According to G₀W₀@r2SCAN (with r2SCAN's spin-orbit coupling added), scheelite-type BaMoO$_4$ in I4$_1$/a, #88 has a calculated least direct gap by G0W0 with spin-orbit coupling of 6.60 eV and a calculated excess of the least direct gap over the band gap by G0W0 with spin-orbit coupling of 0.00 eV.